a 5-layer stack of MoS2 in AbA BaB AcA CbC BcB stacking, sites lettered from the bottom, anions in capitals
functional: rev-vdW-DF2
remark: not checked against measurements; this method probably binds layers somewhat too strongly
interlayer binding energy (per interface): 22.72 meV/Å²